zinc-blende SiGe in F-43m | PBE | bulk modulus B0: 73 GPa